At the RPA@r2SCAN level, cubic CoGe2 (space group Fm-3m, No. 225) shows an energy relative to the I4/mcm structure of 19.46 meV/atom.